DFT results

Within SG4, ScNiC2 (Amm2) (on the lattice of LaNiC2) is found to have a density of states within about 0.2 eV of the Fermi level of 0.402 states/eV per atom and a mean Fermi velocity of 3.098 10⁵ m/s.